Formula & Symmetry & Theory & Volume [Å³/atom] \\
\hline
orthorhombic MgPb$_{3}$ & Immm, orthorhombic & r²SCAN & 29 \\